We ran r²SCAN on a (1 0 1)-oriented CaY2O2 surface (space group I4/mmm) (11.3 Å thin film) and found that its work function is 2.5 eV.

When a (1 0 0)-oriented La4Cu2O surface (space group I4/mmm) (9.8 Å thin film) is calculated with BLYP, the work function is 1.2 eV.

We ran r²SCAN on a (1 1 0)-oriented Pd4CuAl3 surface (space group P4/mmm) (4.3 Å thin film) and found that its work function is 4.7 eV.

We ran GGA-PBEsol on a (1 1 0)-oriented TaCoAl2 surface (space group P4/mmm) (10.0 Å thin film) and found that its work function is 4.5 eV.

We ran HSE on a (1 0 0)-oriented BaPtGe3 surface (space group I4mm) (9.1 Å thin film) and found that its work function is 3.8 eV.

We ran r²SCAN on the (001) surface of WAg (space group Cmme) (9.3 Å film) and found that its work function is 4.6 eV.

We ran vdW-DF-C09 on a (110) film of ScNi (about 9 Å thick) and found that its work function is 3.1 eV.

We ran HSE on a (10-10)-oriented Fe6Ge2P surface (space group P-62m) (10.9 Å thin film) and found that its work function is 4.5 eV.

We ran PBEsol+D3(BJ) on a (11-20)-oriented BaSrAu4 surface (space group P6/mmm) (9.5 Å thin film) and found that its work function is 3.3 eV.

When a slab model of the (101) surface of Zr4GaSi (~8 Å thick, indexed on the ordered crystal's axes) is calculated with GGA-PBEsol, the work function is 3.6 eV.

When a (11-20)-oriented HfNbWC3 surface (space group P3m1) (6.3 Å thin film) is calculated with HSE, the work function is 3.7 eV.

When the (11-20) surface of BaAu3Si (space group R3m) (16.9 Å film) is calculated with LDA (remark: doubtful: the cells may differ in a second way, such as a distortion that only some of them made, so their differences needn't come from the stated change), the work function is 3.9 eV.

We ran r²SCAN on a (1 0 0)-oriented GdCuGa3 surface (space group I4mm) (6.1 Å thin film) and found that its work function is 4.2 eV.

We ran HISS on a (0 1 0)-oriented Au8CuGe2 surface (space group C2/m) (16.0 Å thin film) and found that its work function is 4.8 eV.

We ran HSE on a (1 1 0)-oriented TiTaNbIr surface (space group F-43m) (13.4 Å thin film) and found that its work function is 4.4 eV.

We ran HSE12s on a (1 1 0)-oriented TaMoN surface (space group P4/nmm) (8.7 Å thin film) and found that its work function is 3.7 eV.